Computed values

1. gas-phase formation of In(OH)2Cl and HCl from In(OH)Cl2 and H2O by protonolysis: ωB97X-D3(BJ) In-Cl distance (reacting bond in the first reactant) 2.28 Å, In-Cl Mayer bond order (reacting bond in the first reactant) 1.05, Hirshfeld charge on the In in the first reactant 0.72 e, H-O distance (reacting bond in the second reactant) 0.96 Å, H-O Mayer bond order (reacting bond in the second reactant) 1.00
2. the gas-phase protolysis InCl3 + PH3 → In(PH2)Cl2 + HCl: ωB97X-D3(BJ) In-Cl distance (reacting bond in the first reactant) 2.28 Å, In-Cl Mayer bond order (reacting bond in the first reactant) 1.06, Hirshfeld charge on the In in the first reactant 0.67 e, H-P distance (reacting bond in the second reactant) 1.42 Å, H-P Mayer bond order (reacting bond in the second reactant) 0.98